First-principles data

TiFeCl6 in R3 | HSEsol | net magnetization 0.50 Bohr magnetons per atom
rhombohedral CrZnTe₂ in R3̄m, (112̄0) surface plane, 5.9 Å film | GGA-PBEsol (remark: not the ground state) | net magnetization 0.96 Bohr magnetons per atom
ferrite (Fe), (001) surface plane, 5.7 Å film | GGA-PBE | net magnetization 2.74 Bohr magnetons per atom
L10 NiFe (110), 3.5 Å film | RPBE | net magnetization 1.81 Bohr magnetons per atom
HfVS$_{4}$ in C2/m, No. 12 | r²SCAN | net magnetization 0.17 Bohr magnetons per atom
Co, slab cut parallel to the (111) plane, about 8 Å thick | DFT-LDA | net magnetization 1.68 Bohr magnetons per atom
Fe$_{3}$Al (110) in Fm$\bar{3}$m, No. 225, 8.1 Å film | WC | net magnetization 1.66 Bohr magnetons per atom
brucite-type H$_{2}$CoO$_{2}$, 2D sheet, 2 layers | HSE | net magnetization 0.60 Bohr magnetons per atom